First-principles data

Calculations on the reaction TiBr4 → TiBr3* + Br* on clean Ru(0001) surface (in-plane cell area 1.01 nm²) with r²SCAN+rVV10 (remark: other bonds change too) yield a dTS(Ti–Br) of the bond cleaved in the reaction of 3.11 Å, a lower bound on the imaginary frequency along the reaction coordinate at the transition state of 56 cm-1 and a ΔZPE‡ relative to the separated reactants of -0.01 eV.
With r²SCAN+rVV10, we obtain for the reaction TiBr4 → TiBr3* + Br* on clean Cu(111) surface (in-plane cell area 0.88 nm²) (remark: a structure isn't fully relaxed) a dTS(Ti–Br) of the bond cleaved in the reaction of 3.02 Å, a lower bound on the imaginary frequency along the reaction coordinate at the transition state of 49 cm-1 and a ΔZPE‡ relative to the separated reactants of -0.01 eV.